Calculated properties

bare Mo(110) versus amorphous Si3N4 with 4.3 NH2 and 4.3 NH per nm², initial uptake of tricarbonyl(cycloheptatriene)molybdenum after the inhibitor acetylacetone (enol) (100 Pa; a full layer wherever it stays), precursor at 10 Pa; transition-state theory on optB88-vdW//r2SCAN+rVV10 (no better than guessing on published processes) (remark: r2SCAN+rVV10 missed its lab check on sticking probabilities; first steps on ideal surfaces, not a film's selectivity; one patch of a glass that a learned potential made; the slab has a lower form; this approach missed its lab check on selectivity; uptake on Mo(110) may be too high); log10 of the uptake rate on Mo(110) over that on Si3N4 (150 °C): -11.0; log10 of the uptake rate on Mo(110) over that on Si3N4 (250 °C): -9.6; log10 of the uptake rate on Mo(110) over that on Si3N4 (350 °C): -8.6